DFT results

Q: What does HSE06 on r²SCAN+rVV10 geometries give for tetragonal (P42/nmc) HfO2:Pr with Pr at a cation-site fraction of 6.25% and compensating V_O at an O-site fraction of 1.56% (stress-free, one quasi-random Hf30Pr2O63 cell) (remark: the same calculation in r2SCAN+rVV10 missed its lab check; the tetragonal cell is distorted, and is tetragonal only on average)?
A: The energy relative to the polar Pca21 phase is 27.7 meV per formula unit.